First-principles data

formula & case & theory & remark & gallium-71 quadrupolar coupling C_Q [MHz] \\
\hline
amorphous InGaZnO4 with a low mass density of 4.75 g cm⁻³ & Ga atom (bonded to 4 O; 3.73 Å from the defect) at interstitial H (charge -1; as a hydroxyl; nearest metals Ga at 2.4 Å, Ga at 2.5 Å, Zn at 2.5 Å, Zn at 3.2 Å and In at 3.4 Å) & LAK on r²SCAN geometries & such values missed their lab check; a learned potential made the glass; metals trap two of the electrons, and in HSE06 such forms are almost never as stable as charge +1; includes a lasting rearrangement of the glass & 18.0 \\